compound & system & functional & remark & activation barrier from the separately adsorbed reactants [eV] \\
\hline
Ru(acac)2* + O* → Ru(CH3C(O)CHC(CH2)O)(acac)* + OH* on Ru(0001) & acac: acetylacetonate & r2SCAN+rVV10//rev-vdW-DF2 & the same calculation in rev-vdW-DF2 missed its lab check & 1.26 \\